DFT results

We ran rev-vdW-DF2//r2SCAN+rVV10 on Si2H6 adsorbed on fluorinated β-Ga2O3(010) with 2.9 terminal and 8.7 bridging F per nm² (coverage 0.73 per nm², reacted: split into SiH2F (with F from the surface, on O) and SiH4 (unbound), 1 Si-H and 1 Si-Si bonds opened and 1 Si-H bond formed) (remark: not checked against measurements; the surface is metastable, as it has a lower form; other products may be lower) and found that its reactive adsorption energy from the gas (negative if exothermic) is -1.43 eV.
When Pt(MeCp)Me3 on bare Ta(110) (coverage 0.81 per nm², reacted: split into PtC8H13 (on Ta) and CH3 (on Ta), 4 Pt-C bonds opened) is calculated with r2SCAN+rVV10 (remark: this method missed its lab check; other products may be lower), the reactive adsorption energy from the gas (negative if exothermic) is -5.96 eV.